Simulation summary

Q: What does SCAN+rVV10 give for C5 Hf2 Nb1 Ti2 (#166)?
A: The DOS within ~0.4 eV of EF is 0.206 states/eV per atom.

Q: What does r2SCAN give for Mg1 Pb1 S2 (#166)?
A: The harmonic mean of the directional hole effective masses is 0.347 m_e.

Task: estimate the BEEF-vdW result for Ba3 Ga2 Si4 (#12).
Answer: DOS within ~0.4 eV of EF 0.440 states/eV per atom

Task: estimate the r2SCAN result for Ga_Zn in zinc telluride (#181) (substituted fraction x = 1/12).
Answer: length of lattice vector a 4.303 angstrom, unit-cell parameter c 9.819 angstrom, average of the 4 shortest interatomic distances from the doping site 2.807 angstrom and lattice volume change on a per-atom basis 1.342 %

Task: estimate the MS-B86bl result for Ag1 Al6 Cu3 (#156).
Answer: DOS within ~0.4 eV of EF 0.267 states/eV per atom

Task: estimate the HSE06 result for Ag1 Cs2 F6 Lu1 (#225).
Answer: calculated band gap 5.21 eV

Task: estimate the r2SCAN+rVV10 result for ThCo9Si2 (I41/amd).
Answer: DOS within ~0.4 eV of EF 1.012 states/eV per atom, spin polarisation near the Fermi level -51.35 % and largest local spin magnetic moment μ_spin 1.505 μ_B

Q: What does PBEsol give for P_Se (site 7 of 8) in Hf1 Se8 Sn2 Zr1 (#156) (substituted fraction x = 1/32) (remark: doubtful: it includes the strain energy of another functional's geometry)?
A: The substitutional energy is 1.83 eV.

Q: What does PBEsol give for Ga substituting for Al in Ti2Pd9Al (P4/mmm) (1 in 4)?
A: The substitutional energy is 0.58 eV.

Q: What does r2SCAN give for Bi substituting for Sn in GeSi3C3Sn (Pm) (1 in 4)?
A: The length of lattice vector a is 5.778 angstrom, the b-axis lattice constant is 3.293 angstrom, the unit-cell parameter c is 5.958 angstrom, the average of the 4 shortest interatomic distances from the doping site is 2.461 angstrom and the lattice volume change on a per-atom basis is 1.552 %.

Task: estimate the r2SCAN+SOC result for As1 Cu1 Hf1 Si1 (100) (#129) (t_film = 5.4 Å).
Answer: calculated band gap 0.00 eV

Q: What does HSE06+D3(BJ) give for an ultrathin sheet of Hf1 Se4 Te1 (#10) (3L)?
A: The effective mass of electrons is 0.17 m_e.

Q: What does sX-LDA give for Be1 Cs1 F3 (#19)?
A: The calculated band gap is 8.92 eV.

Task: estimate the r2SCAN result for Ni3 Sc2 Zn1 (10-10) (#194) (t_film = 4.3 Å).
Answer: calculated band gap 0.00 eV

Q: What does r2SCAN give for Al1 In3 P1 Sb3 (#160)?
A: The length of lattice vector a is 4.454 angstrom and the unit-cell parameter c is 43.74 angstrom.

Task: estimate the r2SCAN result for Br_O in cubic rhenium(VI) oxide (#221) (substituted fraction x = 1/24).
Answer: DOS within ~0.4 eV of EF 0.250 states/eV per atom